DFT results

Mg2CdZn3O6 [P3m1], +1.6% (10-10) biaxial strain, out-of-plane dimension fixed / r2SCAN / strain energy 6.375 meV atom⁻¹ / average in-plane stress (tensile positive) 6.082 GPa
W2InGaO8 [Imm2], external pressure of 3 GPa / HSE06 / cell volume per atom 11 Å^3/atom
ZrTiSi [P-62m] / HSE06 / calculated bandgap 0.0 eV
CsSnH [Ama2], +2.25% shear strain between [010] and [100] / r2SCAN / calculated min. direct gap 0.924 eV